Calculated properties

transition-state theory on rev-vdW-DF2//r2SCAN+rVV10 gives the reaction O-Si(OEt)3* + H2O → O-Si(OH)(OEt)2* + EtOH (co-reactant's ligand exchange; following O-H* + Si(OEt)4 → O-Si(OEt)3* + EtOH; the grafted Si is bonded to one O of the surface) on amorphous SiO<sub>2</sub> with 4.1 OH groups per square nanometer (periodic surface cell, 1.45 nm²) (remark: r2SCAN+rVV10 missed its lab check on barriers; a higher saddle may lie on the way; a lower path may exist; one patch of a glass that a learned potential made) a log10 of the rate constant of crossing the barrier in s⁻¹ (from the adsorbed state, 300 °C) of 2.8 and a log10 of the rate constant of crossing the barrier in s⁻¹ (from the adsorbed state, 400 °C) of 4.0.
transition-state theory on r2SCAN+rVV10 gives the reaction H* + H* → H2(g) (recombinative desorption) at two bonded surface atoms (Ga-H and As-H) on otherwise clean GaAs(111)A-2×2 (periodic surface cell, 1.66 nm²) (remark: this method missed its lab check on barriers; a higher saddle may lie on the way) a log10 of the rate constant of crossing the barrier in s⁻¹ (400 °C) of 3.8, a log10 of the rate constant of crossing the barrier in s⁻¹ (550 °C) of 5.6 and a log10 of the rate constant of crossing the barrier in s⁻¹ (700 °C) of 6.8.
transition-state theory on rev-vdW-DF2//r2SCAN+rVV10 gives the reaction N (adatom) + Sb (top layer) → N (top layer) + Sb (adatom) (an adatom's exchange into the top layer) on adsorbate-free Sb-terminated Si(001) surface with 2×1 periodicity (periodic surface cell, 2.36 nm²) (remark: not checked against measurements) a log10 of the rate constant of crossing the barrier in s⁻¹ (from an intermediate, 400 °C) of 8.8, a log10 of the rate constant of crossing the barrier in s⁻¹ (from an intermediate, 600 °C) of 9.6, a log10 of the rate constant of crossing the barrier in s⁻¹ (from an intermediate, 800 °C) of 10.2 and a log10 of the rate constant of crossing the barrier in s⁻¹ (from an intermediate, 1000 °C) of 10.6.
transition-state theory on rev-vdW-DF2//r2SCAN+rVV10 predicts that the reaction PH3(g) → PH2* + H* (dissociative adsorption) at the two atoms of the upper terrace's last dimer (bare Si and bare Si) on H-covered Si(001)-(2×1) with rebonded SB step edges, apart from the reacting sites (periodic surface cell, 4.73 nm²) (remark: r2SCAN+rVV10 missed its lab check on barriers) has a log10 of the rate constant of crossing the barrier in s⁻¹ (from the adsorbed state, 800 °C) of 10.4 and a log10 of the rate constant of crossing the barrier in s⁻¹ (from the adsorbed state, 1000 °C) of 10.8.
transition-state theory on r2SCAN+rVV10 predicts that the reaction H* + H* → H2(g) (recombinative desorption) at neighbouring atoms of two dimers in one row (Si-H and Si-H) on otherwise clean Si(001)-2×1 with one Sn atom substituted at the nearest equivalent top-layer site that is not bonded to the site (periodic surface cell, 2.36 nm²) (remark: this method missed its lab check on barriers; a bare dimer is flat rather than buckled in some state) has a log10 of the rate constant of crossing the barrier in s⁻¹ (400 °C) of -2.4, a log10 of the rate constant of crossing the barrier in s⁻¹ (600 °C) of 1.4, a log10 of the rate constant of crossing the barrier in s⁻¹ (800 °C) of 3.8 and a log10 of the rate constant of crossing the barrier in s⁻¹ (1000 °C) of 5.4.
transition-state theory on HSE06-D3(BJ)//r2SCAN+rVV10 with a ωB97M-V cluster correction predicts that the reaction SiH2Cl2(g) → SiHCl2* + H* (dissociative adsorption; SiHCl2 goes to the Ge atom and H to the Si atom) at two bonded surface atoms (bare Si and bare Ge) on Si(110) surface with its remaining dangling bonds terminated by H (periodic surface cell, 1.25 nm²) (remark: r2SCAN+rVV10 missed its lab check on barriers) has a log10 of the rate constant of crossing the barrier in s⁻¹ (from the adsorbed state, 800 °C) of 9.2 and a log10 of the rate constant of crossing the barrier in s⁻¹ (from the adsorbed state, 1000 °C) of 9.6.
transition-state theory on r2SCAN+rVV10 predicts that the reaction O-H* + Si2Cl6 → O-Si(SiCl3)Cl2* + HCl (first ligand exchange; SiCl3 = trichlorosilyl) on hydroxylated β-Ga2O3(010), with 5.8 terminal OH and 5.8 bridging OH per nm² (1.37 nm² cell) (remark: this method missed its lab check on barriers; a lower path may exist) has a log10 of the rate constant of crossing the barrier in s⁻¹ (from the adsorbed state, 100 °C) of 11.5, a log10 of the rate constant of crossing the barrier in s⁻¹ (from the adsorbed state, 200 °C) of 11.7, a log10 of the rate constant of crossing the barrier in s⁻¹ (from the adsorbed state, 300 °C) of 11.8 and a log10 of the rate constant of crossing the barrier in s⁻¹ (from the adsorbed state, 400 °C) of 11.9.
transition-state theory on RPBE//r2SCAN+rVV10 gives the reaction Cl* + H* → HCl(g) (recombinative desorption) at the two atoms of one dimer (Si-Cl and Si-H) on otherwise bare Si<sub>0.25</sub>Ge<sub>0.75</sub>(001)-2×1 surface, biaxially strained by −3.0% to match the in-plane lattice of Si (periodic surface cell, 2.36 nm²) (remark: r2SCAN+rVV10 missed its lab check on barriers; one random arrangement of the alloy; the products lie above the transition state; the saddle may be that of another motion) a log10 of the rate constant of crossing the barrier in s⁻¹ (300 °C) of -4.9, a log10 of the rate constant of crossing the barrier in s⁻¹ (400 °C) of -2.0 and a log10 of the rate constant of crossing the barrier in s⁻¹ (500 °C) of 0.2.
transition-state theory on r2SCAN+rVV10 predicts that the reaction CH3* + H* → CH4(g) (recombinative desorption) at two neighbouring top atoms (In-CH3 and Ga-H) on H-terminated GaN(0001) apart from the reaction site (75% H coverage of the top-layer atoms, lateral cell area 1.05 nm²) (remark: this method missed its lab check on barriers) has a log10 of the rate constant of crossing the barrier in s⁻¹ (700 °C) of -0.3, a log10 of the rate constant of crossing the barrier in s⁻¹ (900 °C) of 1.9 and a log10 of the rate constant of crossing the barrier in s⁻¹ (1100 °C) of 3.5.
transition-state theory on HSE06-D3(BJ)//r2SCAN+rVV10 gives the reaction O-H* + ZrCp(NMe2)3 → O-Zr(C5H5)(NMe2)2* + HNMe2 (first ligand exchange) on hydroxylated α-Al<sub>2</sub>O<sub>3</sub>(0001) surface (15.3 bridging OH nm⁻²) (periodic surface cell, 1.37 nm²) (remark: r2SCAN+rVV10 missed its lab check on barriers) a log10 of the rate constant of crossing the barrier in s⁻¹ (from the adsorbed state, 100 °C) of -1.8, a log10 of the rate constant of crossing the barrier in s⁻¹ (from the adsorbed state, 200 °C) of 1.3, a log10 of the rate constant of crossing the barrier in s⁻¹ (from the adsorbed state, 300 °C) of 3.3 and a log10 of the rate constant of crossing the barrier in s⁻¹ (from the adsorbed state, 400 °C) of 4.8.
transition-state theory on ωB97M-V//r2SCAN+rVV10 gives the reaction CH3* + H* → CH4(g) (recombinative desorption) at two bonded surface atoms (Ga-CH3 and N-H) on otherwise clean GaN(10-10), strained by −3.0% in its plane (1.24 nm² cell) (remark: r2SCAN+rVV10 missed its lab check on barriers) a log10 of the rate constant of crossing the barrier in s⁻¹ (700 °C) of -0.1, a log10 of the rate constant of crossing the barrier in s⁻¹ (900 °C) of 2.2 and a log10 of the rate constant of crossing the barrier in s⁻¹ (1100 °C) of 3.8.
transition-state theory on HSE06-D3(BJ)//r2SCAN+rVV10 with a CCSD(T) cluster correction predicts that the etch step (*N)3SiF + HF(g) + H2O(g) → (*N)2SiF2 + *NH + H2O(g) (HF breaking the Si-N back bond, with H2O as the proton's relay) on amorphous Si<sub>3</sub>N<sub>4</sub> surface terminated with 4.3 NH<sub>2</sub> and 4.3 NH per nm² (Si site, starting coordination 1 F (1.61 Å) + 3 N (1.74, 1.74, 1.75 Å), rupture of the 1.74 Å bond, lateral cell area 1.16 nm²) (remark: r2SCAN+rVV10 missed its lab check on barriers; a lower path may exist; its edge-sharing tetrahedra may be unusually reactive; one patch of a glass that a learned potential made; one site of one small amorphous model; the surface is metastable, as it has a lower form) has a log10 of the rate constant of crossing the barrier in s⁻¹ (from the adsorbed state, 25 °C) of -22.6, a log10 of the rate constant of crossing the barrier in s⁻¹ (from the adsorbed state, 250 °C) of -7.4 and a log10 of the rate constant of crossing the barrier in s⁻¹ (from the adsorbed state, 600 °C) of 0.7.